Computed values

formula; symmetry; method; result
Hf5Mn4Ru; P4/mmm; SevenNet-0 (machine-learned potential); "G_Hill 13.78 GPa; VRH Young's modulus 40.25 GPa; second-order elastic constant C11 230.8 GPa; second-order elastic constant C12 143.1 GPa; second-order elastic constant C13 138.8 GPa; second-order elastic constant C33 232.1 GPa"
Nb2Re2S7Te; Pm; r2SCAN+D3(BJ); mean first-shell distance at the Nb site 2.448 Å